DFT results

Calculations on neutral v_{Pb} (site 3 of 3) in MgPb3S4 (C2/m) (48-site supercell) with HSE06 yield a calculated widest gap near the Fermi level of 0.428 eV and a calculated gap between filled and empty levels of 0.000 eV.
With r2SCAN, we obtain for Ir2MgZn6 (R-3m) a density of states within about 0.2 eV of the Fermi level of 0.262 states/eV per atom.
Calculations on the (0001) surface of Co2Si3 (P-3m1) (9.3 Å film) with r2SCAN (remark: doubtful: a missing or small moment may come from starting with too little spin, or none) yield a surface energy of 1.69 J/m2.
With r2SCAN, we obtain for a (100)-oriented BiLa2SbSc2 surface (I4mm) (4.5 Å slab) a mean distance to the nearest neighbour of 3.107 Å, a distance between the film's outermost nuclei of 2.447 Å and a shortest distance between two atoms of 2.989 Å.